Task: estimate the r2SCAN result for AgAlGe2O6 [C2/c] (remark: without LO-TO splitting).
Answer: highest optical phonon frequency at Γ 990 cm⁻¹